Calculated properties

Within HSE06-D3(BJ)//r²SCAN+rVV10 with a CCSD(T) cluster correction, the etch step (*O)SiCl3 + Cl2(g) → *OCl + SiCl4(g) (Cl2 breaking the last Si-O back bond; once the site has reacted with 2 HCl) on α-cristobalite SiO2(101) slab terminated with Cl at an areal density of 4.9 nm⁻² (simulation cell of 1.63 nm²) (remark: r2SCAN+rVV10 missed its lab check on barriers; a lower path may exist) is found to have an activation barrier (from the adsorbed state) of 3.35 eV, a transition-state energy (relative to the separated reactants) of 3.08 eV, a reverse barrier (from the adsorbed products) of 1.87 eV and an overall barrier (largest rise from any state to a later one, desorption included) of 3.35 eV.
The reaction Ga-N-H* + TiCl4 → Ga-N-TiCl3* + HCl (next cycle's ligand exchange; following N-H* + GaMe3 → N-GaMe2* + CH4 and then N-GaMe2* + NH3 → N-GaMe(NH2)* + CH4 and then N-GaMe(NH2)* + NH3 → N-Ga(NH2)2* + CH4; the grafted Ga is bonded to one N and one NH2 of the surface) on β-Si3N4(0001) with 6.0 NH2 and 6.0 NH per nm² (1.50 nm² cell) was studied in r²SCAN+rVV10 (remark: this method missed its lab check on barriers; a higher saddle may lie on the way), where its activation barrier (from the adsorbed state) equals 0.96 eV, its transition-state energy (relative to the separated reactants) equals -1.12 eV and its reverse barrier (from the adsorbed products) equals 0.12 eV.
Within HSE06-D3(BJ)//r²SCAN+rVV10 with a ωB97M-V cluster correction, the etch step (*Ge)(*GeH)Ge(OH)2 + H2O(g) + H2O(g) → (*GeH)Ge(OH)3 + *GeH + H2O(g) (H2O breaking the Ge-Ge back bond, with a second H2O as the proton's relay; once the site has reacted with 1 H2O) on H-terminated Ge(110) (one H per surface Ge atom) (simulation cell of 1.36 nm²) (remark: r2SCAN+rVV10 missed its lab check on barriers) is found to have an activation barrier (from the adsorbed state) of 1.23 eV, a transition-state energy (relative to the separated reactants) of 0.26 eV and a reverse barrier (from the adsorbed products) of 0.93 eV.
Within HSE06-D3(BJ)//r²SCAN+rVV10 with a ωB97M-V cluster correction, the reaction Si-H* + Cu(hfac)(vtms) → Si-Cu(vtms)* + Hhfac (ligand exchange on a hydrogen-ended surface; vtms = vinyltrimethylsilane) on Si(100)-(2×1) with a monolayer of hydrogen (one H on every dimerized Si) (in-plane supercell area of 1.18 nm²) (remark: not checked against measurements; crowded by its periodic images) is found to have an activation barrier (from the adsorbed state) of 1.19 eV, a transition-state energy (relative to the separated reactants) of 0.37 eV and a reverse barrier (from the adsorbed products) of 0.24 eV.
Within RPBE//r²SCAN+rVV10, the reaction O-H* + Ti(OMe)4 → O-Ti(OMe)3* + MeOH (first ligand exchange) on hydroxylated α-phase Al2O3(0001) at 15.3 bridging OH per nm² (in-plane supercell area of 1.37 nm²) (remark: r2SCAN+rVV10 missed its lab check on barriers; a higher saddle may lie on the way) is found to have an activation barrier (from the adsorbed state) of 1.13 eV, a transition-state energy (relative to the separated reactants) of 1.52 eV, a reverse barrier (from the adsorbed products) of 1.03 eV and an overall barrier (largest rise from any state to a later one, desorption included) of 1.52 eV.